Computed values

Q: What does HISS give for the (11-20) surface of Zn3MgSe3Te (P3m1, No. 156) (film 6.2 angstroms in thickness) (remark: doubtful: it includes the strain energy of another functional's geometry)?
A: The surface energy σ is 0.4 J/m^2.

Q: What does SevenNet-0 (machine-learned potential) give for the (100) surface of aluminum niobium oxide (AlNbO4) (I41md, No. 109) (film 9.7 angstroms in thickness)?
A: The surface energy σ is 0.8 J/m^2.

Q: What does r2SCAN give for the (001) surface of AgCu intermetallic (P21/m, No. 11) (film 17.9 angstroms in thickness)?
A: The surface energy σ is 1.2 J/m^2.

Q: What does HSE06 give for the (10-10) surface of zirconium nickel silicide (Zr3Ni4Si2) (P-62m, No. 189) (film 10.9 angstroms in thickness) (remark: doubtful: it includes the strain energy of another functional's geometry)?
A: The surface energy σ is 2.3 J/m^2.

Task: estimate the r2SCAN+D3(BJ) result for the (010) surface of InGa3N2As2 (Cm) (9.0 Å film).
Answer: surface energy σ 0.0 J/m^2

Q: What does BEEF-vdW give for the (010) surface of In2AlBSb4 (Cm) (10.7 Å film) (remark: doubtful: it includes the strain energy of another functional's geometry)?
A: The surface energy σ is 0.3 J/m^2.

Task: estimate the PET-MAD-S 1.6 (machine-learned potential) result for the (110) surface of ordered Sr0.5Ca0.5O (P4/mmm, No. 123) (film 22.3 angstroms in thickness).
Answer: surface energy σ 0.6 J/m^2

Task: estimate the r2SCAN result for the (110) surface of MnGa2O4 (C2/m) (8.6 Å film) (remark: not the ground state).
Answer: surface energy σ 1.0 J/m^2

Q: What does HSE06 give for the (010) surface of Co2Pt2NiAl intermetallic (C2/m, No. 12) (film 5.5 angstroms in thickness) (remark: doubtful: it includes the strain energy of another functional's geometry)?
A: The surface energy σ is 1.8 J/m^2.

Q: What does PBEsol give for the (110) surface of AgInSn intermetallic (F-43m, No. 216) (film 7.0 angstroms in thickness)?
A: The surface energy σ is 0.7 J/m^2.

Task: estimate the HSE12s+SOC result for the (010) surface of La3ScO6 (Amm2) (9.3 Å film) (remark: doubtful: it includes the strain energy of another functional's geometry).
Answer: surface energy σ 1.5 J/m^2

Q: What does r2SCAN give for the (001) surface of Hf2Zn3 intermetallic (Cmcm, No. 63) (film 4.2 angstroms in thickness)?
A: The surface energy σ is 1.7 J/m^2.

Task: estimate the HSE06 result for the (010) surface of Ta3O7F (Cmmm, No. 65) (film 5.3 angstroms in thickness).
Answer: surface energy σ 1.4 J/m^2

Task: estimate the LDA result for the (10-10) surface of AgF (P63/mmc) (5.3 Å film) (remark: doubtful: it includes the strain energy of another functional's geometry).
Answer: surface energy σ 0.4 J/m^2

Task: estimate the r2SCAN result for the (110) surface of Mg5PdCu4 (P4/mmm) (8.8 Å film).
Answer: surface energy σ 1.1 J/m^2

Task: estimate the HSE06 result for the (110) surface of Ag3Cu2 intermetallic (P4/mmm, No. 123) (film 8.0 angstroms in thickness) (remark: doubtful: it includes the strain energy of another functional's geometry).
Answer: surface energy σ 1.0 J/m^2